Task: estimate the G₀W₀@r2SCAN, with spin-orbit coupling where it matters, at 300 K result for litharge (PbO).
Answer: electron DOS effective mass (G0W0) 0.66 mₑ

Q: What does r²SCAN give for VFe6Ge (R3m)?
A: The bulk modulus K is 159 GPa.

Q: What does r²SCAN give for Ca2SnGeN4 (I-42m)?
A: The D_calc is 4.51 g/cm³, the energy relative to competing phases is 214 meV atom⁻¹ and the cohesive energy per atom is 4.30 eV per atom.

In the lab, FeB (Pnma) shows a Young's modulus of 343 GPa (298 K).
Task: estimate the r²SCAN result for FeB (Cmcm).
Answer: shear modulus 180 GPa and E 437 GPa